DFT results

reaction Mo(CH2CHCH2)Cp(CO)2(g) + 8 NH3(g) → Mo(s) + 8 HCN(g) + 2 CO(g) + 13 H2(g) by r2SCAN+rVV10//rev-vdW-DF2 (remark: this method missed its lab check, putting depositions too far uphill) → ZPE-uncorrected reaction energy (electronic energies only) 20.72 eV, reaction free energy at 200 °C with each gas at 1 bar 8.56 eV, reaction free energy at 300 °C with each gas at 1 bar 6.67 eV, reaction free energy at 400 °C with each gas at 1 bar 4.75 eV